Compound  Symmetry  Theory  Bulk modulus B [GPa]
Bi4Te4SeS  P2/m  rVV10  34
AgZr₆Al  P4/mmm, no. 123  PET-OMat-S (machine-learned potential)  90